{"formula": "OH-terminated SiO2(101) (α-cristobalite, single silanols, 4.9 OH nm⁻²)", "case": "etch step (*O)2SiF2 + CF4(g) → (*O)SiF3 + *OCF3 (CF4 breaking the Si-O back bond; once the site has reacted with 1 HF), A_cell = 1.63 nm²", "xc": "r²SCAN+rVV10", "outward dipole moment of the cell with the products adsorbed, relative to the unreacted surface [e Å]": -0.06}